| formula | space group | system | theory | remark | result |
|---|---|---|---|---|---|
| hafnon (hafnium(IV) silicate) | - | fluorine–hydrogen complex (F$_\text{O}$–H$_\text{i}$), most stable geometry for each charge state | DFT-HSE06 | the pair may not be bound; not checked against measurements | lowest of the three principal elastic dipole components, charge +2, Fermi level pinned to the VBM (positive = lattice dilation) 3.2 eV; middle principal elastic dipole moment at charge +2, Fermi level at VBM (sign convention: positive expands the crystal) 5.2 eV; highest principal component of the elastic dipole tensor, P$_{max}$ (charge state +2, Fermi level at the valence band maximum, positive for expansion of the host) 8.2 eV |
| diamond cubic elemental silicon | Fd$\bar{3}$m, #227 | aluminum–carbon complex (Al$_\text{Si}$–C$_\text{Si}$), most stable geometry for each charge state | DFT-r2SCAN | - | lowest of the three principal elastic dipole components, charge -1, Fermi level pinned to the VBM (positive = lattice dilation) -12.7 eV; middle principal elastic dipole moment at charge -1, Fermi level at VBM (sign convention: positive expands the crystal) -12.7 eV; highest principal component of the elastic dipole tensor, P$_{max}$ (charge state -1, Fermi level at the valence band maximum, positive for expansion of the host) -11.5 eV |
| InGaZnO4 | P2/m | W on In's site next to interstitial O, with its cations ordered, in its lowest form at each charge | DD-r²SCAN | not checked against measurements | lowest of the three principal elastic dipole components, charge +1, Fermi level pinned to the VBM (positive = lattice dilation) -0.5 eV; middle principal elastic dipole moment at charge +1, Fermi level at VBM (sign convention: positive expands the crystal) 8.5 eV; highest principal component of the elastic dipole tensor, P$_{max}$ (charge state +1, Fermi level at the valence band maximum, positive for expansion of the host) 17.2 eV |
| wurtzite GaN | P63mc | Re on Ga's site, in its lowest form at each charge | DD-r²SCAN | not checked against measurements | lowest of the three principal elastic dipole components, charge +2, Fermi level pinned to the VBM (positive = lattice dilation) 1.6 eV; middle principal elastic dipole moment at charge +2, Fermi level at VBM (sign convention: positive expands the crystal) 10.0 eV; highest principal component of the elastic dipole tensor, P$_{max}$ (charge state +2, Fermi level at the valence band maximum, positive for expansion of the host) 10.0 eV |
| monoclinic hafnium(IV) oxide | P2$_{1}$/c, #14 | hydrogen–hydrogen complex (H$_\text{i}$–H$_\text{i}$), most stable geometry for each charge state | DD-r²SCAN | not checked against measurements | minimum principal component of the elastic dipole tensor for q = 0 (positive = expansive) 3.5 eV; middle principal value of the elastic dipole tensor P$_{ij}$ at q = 0 (positive = expands the crystal) 4.7 eV; maximum eigenvalue of the elastic dipole tensor P$_{ij}$ for q = 0 (positive = expansive) 7.3 eV |
| monoclinic gallium sesquioxide | - | hafnium–vacancy complex (Hf$_\text{Ga}$–V$_\text{Ga}$), in the lowest-energy configuration along its migration path | DFT-HSE06 | depends on the cell's size; not checked against measurements | lowest of the three principal elastic dipole components, charge -2, Fermi level pinned to the VBM (positive = lattice dilation) 1.8 eV; middle principal elastic dipole moment at charge -2, Fermi level at VBM (sign convention: positive expands the crystal) 10.0 eV; highest principal component of the elastic dipole tensor, P$_{max}$ (charge state -2, Fermi level at the valence band maximum, positive for expansion of the host) 18.4 eV |
| periclase (magnesium monoxide) | - | fluorine–vacancy complex (F$_\text{O}$–V$_\text{Mg}$), most stable geometry for each charge state | DD-r²SCAN | not checked against measurements | lowest of the three principal elastic dipole components, charge -1, Fermi level pinned to the VBM (positive = lattice dilation) 1.2 eV; middle principal elastic dipole moment at charge -1, Fermi level at VBM (sign convention: positive expands the crystal) 3.4 eV; highest principal component of the elastic dipole tensor, P$_{max}$ (charge state -1, Fermi level at the valence band maximum, positive for expansion of the host) 3.4 eV |
| α-aluminum(III) oxide | R$\bar{3}$c, #167 | mercury atom occupying an aluminum lattice site (Hg$_\text{Al}$), most stable geometry for each charge state | DFT-HSE06 | the supercell may bias an open shell's anisotropy; not checked against measurements | minimum principal component of the elastic dipole tensor for q = 0 (positive = expansive) 16.7 eV; middle principal value of the elastic dipole tensor P$_{ij}$ at q = 0 (positive = expands the crystal) 19.7 eV; maximum eigenvalue of the elastic dipole tensor P$_{ij}$ for q = 0 (positive = expansive) 25.3 eV |
| α-quartz SiO2 | P3221 | N on O's site next to interstitial F, in its lowest form at each charge | HSEsol | not checked against measurements | minimum principal component of the elastic dipole tensor for q = 0 (positive = expansive) 0.1 eV; middle principal value of the elastic dipole tensor P$_{ij}$ at q = 0 (positive = expands the crystal) 2.6 eV; maximum eigenvalue of the elastic dipole tensor P$_{ij}$ for q = 0 (positive = expansive) 4.6 eV |
| β-trisilicon tetranitride | - | phosphorus–hydrogen complex (P$_\text{Si}$–H$_\text{i}$), most stable geometry for each charge state | DFT-r2SCAN | not checked against measurements | lowest of the three principal elastic dipole components, charge -2, Fermi level pinned to the VBM (positive = lattice dilation) 5.4 eV; middle principal elastic dipole moment at charge -2, Fermi level at VBM (sign convention: positive expands the crystal) 11.7 eV; highest principal component of the elastic dipole tensor, P$_{max}$ (charge state -2, Fermi level at the valence band maximum, positive for expansion of the host) 16.4 eV |
| 4H-carborundum | P6$_{3}$mc, #186 | molybdenum interstitial (Mo$_\text{i}$), most stable geometry for each charge state | DD-r²SCAN | the spin is unsure; not checked against measurements | lowest of the three principal elastic dipole components, charge +2, Fermi level pinned to the VBM (positive = lattice dilation) 9.2 eV; middle principal elastic dipole moment at charge +2, Fermi level at VBM (sign convention: positive expands the crystal) 25.5 eV; highest principal component of the elastic dipole tensor, P$_{max}$ (charge state +2, Fermi level at the valence band maximum, positive for expansion of the host) 30.2 eV |
| HfZrO4 | Pc | interstitial H, an ordered alloy, in the lowest form on its migration path | DFT-HSE06 | a rival form or path lies close; not checked against measurements | lowest of the three principal elastic dipole components, charge +1, Fermi level pinned to the VBM (positive = lattice dilation) -1.8 eV; middle principal elastic dipole moment at charge +1, Fermi level at VBM (sign convention: positive expands the crystal) 3.3 eV; highest principal component of the elastic dipole tensor, P$_{max}$ (charge state +1, Fermi level at the valence band maximum, positive for expansion of the host) 5.5 eV |
| zinc-blende gallium monophosphide | F$\bar{4}$3m, #216 | germanium–vacancy complex (Ge$_\text{Ga}$–V$_\text{Ga}$), in the lowest-energy configuration along its migration path | DFT-PBEsol | not checked against measurements | lowest of the three principal elastic dipole components, charge -2, Fermi level pinned to the VBM (positive = lattice dilation) -9.5 eV; middle principal elastic dipole moment at charge -2, Fermi level at VBM (sign convention: positive expands the crystal) -9.1 eV; highest principal component of the elastic dipole tensor, P$_{max}$ (charge state -2, Fermi level at the valence band maximum, positive for expansion of the host) -8.8 eV |
| wurtzite AlN | P63mc | interstitial H next to interstitial H, in its lowest form at each charge | DD-r²SCAN | not checked against measurements | minimum principal component of the elastic dipole tensor for q = 0 (positive = expansive) 6.0 eV; middle principal value of the elastic dipole tensor P$_{ij}$ at q = 0 (positive = expands the crystal) 6.0 eV; maximum eigenvalue of the elastic dipole tensor P$_{ij}$ for q = 0 (positive = expansive) 6.6 eV |
| hexagonal lanthanum sesquioxide | - | titanium atom occupying a lanthanum lattice site (Ti$_\text{La}$), most stable geometry for each charge state | DFT-HSE06 | not checked against measurements | lowest of the three principal elastic dipole components, charge +1, Fermi level pinned to the VBM (positive = lattice dilation) -6.2 eV; middle principal elastic dipole moment at charge +1, Fermi level at VBM (sign convention: positive expands the crystal) -6.2 eV; highest principal component of the elastic dipole tensor, P$_{max}$ (charge state +1, Fermi level at the valence band maximum, positive for expansion of the host) 3.8 eV |
| wurtzite zinc monoxide | - | aluminum–vacancy complex (Al$_\text{Zn}$–V$_\text{Zn}$), most stable geometry for each charge state | DD-r²SCAN | not checked against measurements | lowest of the three principal elastic dipole components, charge +1, Fermi level pinned to the VBM (positive = lattice dilation) 0.8 eV; middle principal elastic dipole moment at charge +1, Fermi level at VBM (sign convention: positive expands the crystal) 2.2 eV; highest principal component of the elastic dipole tensor, P$_{max}$ (charge state +1, Fermi level at the valence band maximum, positive for expansion of the host) 3.1 eV |
| face-centered cubic platinum | - | tungsten–vacancy complex (W$_\text{Pt}$–V$_\text{Pt}$), in the lowest-energy configuration along its migration path | RPBE | the same calculation in PBEsol missed its lab check | lowest eigenvalue of the elastic dipole tensor (positive for lattice expansion) -11.0 eV; intermediate eigenvalue of the elastic dipole tensor (positive for lattice expansion) -10.1 eV; maximum eigenvalue of the elastic dipole tensor P$_{ij}$ (positive = expansive) -10.1 eV |
| monoclinic zirconium(IV) oxide | P2$_{1}$/c, #14 | chlorine–hydrogen complex (Cl$_\text{O}$–H$_\text{i}$), most stable geometry for each charge state | DD-r²SCAN | not checked against measurements | minimum principal component of the elastic dipole tensor for q = 0 (positive = expansive) 3.0 eV; middle principal value of the elastic dipole tensor P$_{ij}$ at q = 0 (positive = expands the crystal) 6.9 eV; maximum eigenvalue of the elastic dipole tensor P$_{ij}$ for q = 0 (positive = expansive) 18.3 eV |
| α-Ti | P63/mmc | Sc on Ti's site | RPBE | the same calculation in PBEsol missed its lab check | lowest eigenvalue of the elastic dipole tensor (positive for lattice expansion) 3.2 eV; intermediate eigenvalue of the elastic dipole tensor (positive for lattice expansion) 4.1 eV; maximum eigenvalue of the elastic dipole tensor P$_{ij}$ (positive = expansive) 4.1 eV |
| bixbyite diindium trioxide | Ia$\bar{3}$, #206 | aluminum–nitrogen complex (Al$_\text{In}$–N$_\text{O}$), most stable geometry for each charge state | DFT-r2SCAN | the supercell may bias an open shell's anisotropy; not checked against measurements | lowest of the three principal elastic dipole components, charge +2, Fermi level pinned to the VBM (positive = lattice dilation) -7.3 eV; middle principal elastic dipole moment at charge +2, Fermi level at VBM (sign convention: positive expands the crystal) -3.2 eV; highest principal component of the elastic dipole tensor, P$_{max}$ (charge state +2, Fermi level at the valence band maximum, positive for expansion of the host) 5.0 eV |